Calculated properties

Q: What does transition-state theory on r²SCAN+rVV10 give for the etch step (*N)(*O)2Si(NH2) + HF(g) → (*N)(*O)SiF(NH2) + *OH (HF breaking the Si-O back bond, with a neighbouring group of the surface as the proton's relay) on amorphous Si$_2$N$_2$O surface with 1.7 NH$_2$/nm², 3.4 OH/nm² and 3.4 NH/nm² (Si site with initial bond lengths Si-O 1.63, 1.64 Å and Si-N 1.71, 1.72 Å, breaking the 1.63 Å bond, 1.18 nm² cell) (remark: this method missed its lab check on barriers; its edge-sharing tetrahedra may be unusually reactive; one patch of a glass that a learned potential made; one site of one small amorphous model; the surface is metastable, as it has a lower form)?
A: The log₁₀ of the barrier-crossing rate (s⁻¹ per free site) from the gas phase at 250 °C and 1 Torr is -5.9, the log₁₀ of the barrier-crossing rate (s⁻¹ per free site) from the gas phase at 600 °C and 1 Torr is -2.6, the log₁₀ of the surface reaction rate constant k (s⁻¹) from the adsorbed state at 25 °C is -17.0, the log₁₀ of the surface reaction rate constant k (s⁻¹) from the adsorbed state at 250 °C is -4.1 and the log₁₀ of the surface reaction rate constant k (s⁻¹) from the adsorbed state at 600 °C is 2.9.

Q: What does r²SCAN+rVV10 give for the etch step *Ga + *NH + HF(g) + H2O(g) → *Ga-F + *NH-H + H2O(g) (HF splitting its H-F bond over Ga and NH, with H2O as the proton's relay) on NH$_2$- and H-covered (10$\bar{1}$0) face of GaN (one NH$_2$ on each topmost gallium, one H on each topmost nitrogen) (simulation box with 0.99 nm² in-plane area)?
A: The E$_{HOMO}$ (slab, before reaction, vs. vacuum) is -5.09 eV, the pre-reaction lowest unoccupied energy level of the slab with respect to vacuum is -2.53 eV and the change Δp in the outward component of the cell's electric dipole moment from the starting surface to the activated complex is -0.49 e Å.

Task: estimate the RPBE result for an individual Al atom on the (110) surface of Cu (remark: the same calculation in r2SCAN+rVV10 missed its lab check on metal adatoms).
Answer: E$_{ad}$, free-atom reference (negative for exothermic adsorption) -3.318 eV

Task: estimate the transition-state theory on RPBE with r²SCAN+rVV10's prefactor result for a single Ir adatom at an A step (with a square microfacet), with Al in every second site of its edge, of Ir(111) (remark: the same calculation in r2SCAN+rVV10 missed its lab check on barriers; the adatom is metastable, as it's lower once it enters or rearranges the surface; the added element's arrangement is assumed).
Answer: intralayer hop rate per path on the terrace, 25 °C 1.6e+06 s⁻¹, intralayer hop rate per path on the terrace, 100 °C 2.8e+07 s⁻¹, intralayer hop rate per path on the terrace, 250 °C 7.4e+08 s⁻¹ and intralayer hop rate per path on the terrace, 400 °C 4.5e+09 s⁻¹

Q: What does DFT-r2SCAN give for an O atom (bonded to 2 In and 2 Zn; 3.41 Å from the defect) at an O vacancy (charge 0; the missing O was bonded to 3 In and 1 Zn; nearest metals In at 2.0 Å, In at 2.1 Å, In at 2.5 Å, Zn at 2.8 Å and In at 3.0 Å) in non-crystalline In-Zn oxide of metal composition In:Zn = 2:1 (remark: such values missed their lab check; a learned potential made the glass; it may ionize in a larger cell; the sign means little, as η is near 1)?
A: The C_Q (e²qQ/h) of ¹⁷O is -2.45 MHz and the η (EFG) is 0.90.

Task: estimate the DFT-PBEsol result for antipolar orthorhombic (Pbca) Hf0.5Zr0.5O2 with Mg on 6.25% of the cation sites and Nb on 12.5% of the cation sites (stress-free, one quasi-random Hf13Zr13Nb4Mg2O64 cell) (remark: not checked against measurements).
Answer: energy referenced to the polar Pca21 structure -9.4 meV per formula unit

Task: estimate the binary-encounter-Bethe (BEB) theory on G0W0 levels//ωB97X-D3(BJ) result for gaseous SnCl2I2 (name: dichlorodiiodotin) (remark: not checked against measurements).
Answer: total electron impact ionisation cross-section at 100 eV 19.0 Å², total electron impact ionisation cross-section at 200 eV 14.0 Å², total electron impact ionisation cross-section at 500 eV 7.73 Å² and total electron impact ionisation cross-section at 1000 eV 4.57 Å²

Q: What does r²SCAN+rVV10//rev-vdW-DF2 give for the elementary step O$_3$* → O$_2$* + O* on Cl-covered Rh(111) with 4.0 preadsorbed Cl atoms per nm² (slab area 1.01 × 10⁻¹⁴ cm² per cell) (remark: the same calculation in rev-vdW-DF2 missed its lab check on clean surfaces' barriers; a stray imaginary mode, so a lower structure may lie near; any barrier to entering the layer is left out; no saddle was found on the path; the slab's lower magnetic state isn't used)?
A: The apparent barrier along the proposed path, referenced to the gas-phase reactant is -2.75 eV.

Task: estimate the result of a mean-field microkinetic model on r²SCAN+rVV10//rev-vdW-DF2 (worse than guessing on published processes) for thermal (non-plasma) ALD of Ni onto Ni(111) with sequential Ni(tmeda)Cl$_2$ and Zn(C$_2$H$_5$)$_2$ exposures, Ni(tmeda)Cl$_2$ first (doses: 10 Pa for 2 s then 100 Pa for 10 s, with 5 s purges, tmeda: tetramethylethylenediamine) (remark: this model missed its lab check; the model has no sink for the precursor's carbon, so any that stays limits growth; the precursor may be bound too weakly, as this method favours another spin; the cycles deposit an excess of the co-reactant's metal, with solid C favoured; the co-reactant alone keeps depositing its own metal; the outcome rests on a by-product's vapour pressure, which is very unsure).
Answer: net number of Ni atoms deposited per unit area per cycle at 200 °C 0.00 atoms/nm², net number of Ni atoms deposited per unit area per cycle at 300 °C 0.061 atoms/nm² and net number of Ni atoms deposited per unit area per cycle at 400 °C 0.018 atoms/nm²

Task: estimate the r²SCAN on HSE06 geometries result for Zn replacing Y in cubic Y$_2$O$_3$ (Ia$\bar{3}$) (charge +1, spin 1, on the Y site with 6 O at a mean 2.28 Å, about C2 symmetry, nucleus: Y with 6 O at 2.21 to 2.34 Å, 2.34 Å from the atom with the most spin, mean of 2 alike) (remark: a lower, rearranged state exists).
Answer: atomic spin population (Voronoi partitioning) -0.008 electrons

Q: What does ωB97M-V/SMD//B3LYP-D4 give for TS3 (aqueous Si–O cleavage by HF$_2$⁻, Si(OSiH$_3$)F$_2$-OSiH$_3$ cluster model of SiO$_2$) (2 further explicit waters, etchant at 1 mol/L, associative path; at this point: H transfer)?
A: The Si(central)–O(leaving) Wiberg index is 0.46, the net atomic charge of the silicon centre from intrinsic atomic orbitals is 1.95 e and the IAO atomic charge on the departing O atom is -0.94 e.

Task: estimate the DFT-r2SCAN result for an O atom (bonded to 3 In and 1 Zn; 3.73 Å from the defect) at an O vacancy holding one H (charge -1; as H on metal; the missing O was bonded to 2 In and 2 Zn; nearest metals Zn at 1.8 Å, Zn at 1.9 Å, In at 2.1 Å, In at 2.6 Å and Zn at 3.7 Å) in non-crystalline In–Ga–Zn oxide with [In]:[Ga]:[Zn] = 3:1:1 (remark: not checked against measurements; a learned potential made the glass; it may ionize in a larger cell; metals trap two of the electrons, and in HSE06 such forms are almost never as stable as charge +1; without the cell's charged background, about 0.2 eV higher per unit of positive charge; with the core hole its sign may differ).
Answer: ΔE$_B$(O 1s, initial state) with respect to the pristine-film O average 0.04 eV and initial-state chemical shift of the O 1s XPS binding energy from the same atom's defect-free value 0.08 eV

Task: estimate the B3LYP-D4/C-PCM result for the second transition state in the aqueous cleavage of the Zr-N bond of ZrF3-NH2 (a cluster model of the oxidised surface of a nitride of Zr) by HF with H3O⁺ (3 further explicit waters, etchant at 1 mol/L, its parts already together, a path on which the metal first binds the new group; at this point: Zr-N breaks and H transfer).
Answer: interatomic distance r(Zr-N) for the bond to the departing group 3.031 Å and absolute value of the imaginary frequency 166 1/cm

Task: estimate the DFT-PBEsol result for the band of the O-H stretch of hydrogen-bonded OH bonded to two Hf (3 modes per cell) at the reacting site before the step O-H* + TiCl4 → O-TiCl3* + HCl on hydroxylated monoclinic HfO$_2$($\bar{1}$11) slab carrying 2.3 bridging and 2.3 terminal OH groups per square nanometer (computational cell 1.3 nm² in area) (remark: not checked against measurements; rough, from few k-points).
Answer: I$_{IR}$ per cell (in-plane, x + y) 7500 km/mol

Q: What does rev-vdW-DF2 give for EtCpH adsorbed on Ni/Si-terminated NiSi(111) precovered with 1.9 (EtCp) per nm² (1.54 nm² cell, EtCpH: 1-ethylcyclopentadiene) (remark: this method missed its lab check on clean surfaces; the clean surface's cell may differ in width)?
A: The change in adsorption energy relative to the clean surface (positive = weaker binding) is 0.29 eV.

Task: estimate the HSE06 on r²SCAN geometries result for a Ga atom (bonded to 4 O; to 5 O without the defect; 2.06 Å from the defect) at an O vacancy holding one H (charge +1; as H on metal; the missing O was bonded to 1 In, 1 Ga and 2 Zn; nearest metals Zn at 1.9 Å, Zn at 2.0 Å, Ga at 2.1 Å, In at 2.4 Å and In at 3.3 Å) in non-crystalline In–Ga–Zn oxide with [In]:[Ga]:[Zn] = 2:3:1 (remark: such values missed their lab check; a learned potential made the glass).
Answer: quadrupole interaction constant C_Q of the ⁷¹Ga nucleus 46.4 MHz

Q: What does DFT-r2SCAN give for Cl on the Mo site at the (103)[010] symmetric tilt grain boundary in C11b MoSi$_2$ (1 solute atom per 0.99 nm²) (remark: not checked against measurements)?
A: The lowest segregation energy, referenced to a substitutional site in bulk MoSi$_2$ (negative values favour segregation) is -0.90 eV.

Q: What does DFT-r2SCAN give for Zn on Ta's site in Ta4N5 (I4/m) (rich limits set by the pure elements or spontaneous vacancies, ignoring other compounds) (remark: not checked against measurements)?
A: The solution energy of Zn under Ta-rich conditions, relative to bulk Zn is 2.59 eV and the solution energy of Zn under N-rich conditions, relative to bulk Zn is 0.63 eV.

Task: estimate the DFT-PBEsol result for tetragonal (P42/nmc) Hf0.5Zr0.5O2 with Tb on 18.8% of the cation sites and compensating vacancies on 4.69% of the O sites (stress-free, one quasi-random Hf13Zr13Tb6O61 cell) (remark: not checked against measurements; the tetragonal cell is distorted, and is tetragonal only on average; nearer to cubic than to tetragonal).
Answer: ⟨ε$_∞$⟩ 5.17

Task: estimate the DD-PBE0 on HSE06 geometries result for Co replacing Si in 3C-SiC (3C polytype, charge -2, spin 3/2, about Td symmetry, nucleus: Si with 4 C at 1.82 to 1.90 Å, 3.07 Å from the atom with the most spin, mean of 12 alike) (remark: the isotropic part lacks core polarization).
Answer: ²⁹Si a$_{iso}$ -2.17 MHz and ²⁹Si anisotropic hyperfine parameter b (with A∥ = a + 2b) -0.28 MHz

Q: What does ωB97M-V/C-PCM//B3LYP-D4 give for the aqueous cleavage of the Si-Si bond of Si(NH2)3-SiH3 (a cluster model of silicon-rich nitride) by water (in neat water with 3 additional explicit waters, associative route) (remark: this method missed its lab check)?
A: The Δ‡G at 25 °C (greatest increase from the reactants or any preceding local minimum) is 79.7 kJ mol⁻¹ and the common logarithm of the transition-state theory (TST) rate per bond per second in pure water at 25 °C is -1.2.

Q: What does optB88-vdW//rev-vdW-DF2 give for Ru(cyclo[C(CH2CH2)CHCHCHCH])(EtCp) adsorbed on Al/Ru-terminated RuAl(110) (remark: the same calculation in rev-vdW-DF2 missed its lab check; an adsorbate's ring lies on the surface, and has nearly left its metal)?
A: The ΔE$_f$ (vs. Ru(s), CH$_4$(g), H$_2$(g)) is 12.18 eV.

Q: What does r²SCAN+rVV10 give for the band of the antisymmetric C-H stretch of CH3 bonded to Si (6 modes per cell) at the reacting site after the step SiMe3(NMe2) → SiMe3* + NMe2* on unpassivated Ge(100) reconstructed into asymmetric dimers with p(2×2) periodicity (computational cell 1.3 nm² in area) (remark: the product may have lower forms)?
A: The intensity-weighted average harmonic wavenumber is 3088 1/cm, the ν$_{anh}$ (Morse estimate) is 2959 1/cm and the harmonic frequency with H replaced by D is 2284 1/cm.

Q: What does DFT-r2SCAN give for a Si vacancy near the interface of SiO2 on relaxed Si0.75Ge0.25(001) (7.9 Å into the Si0.75Ge0.25 from interface 1, at a site bonded to 1 Ge + 3 Si, Fermi level at the VBM of Si0.75Ge0.25, against Si) (remark: one site in one model; the defect moves or rebonds away from this site; not checked against measurements)?
A: The formation energy (q = -1) is 4.00 eV.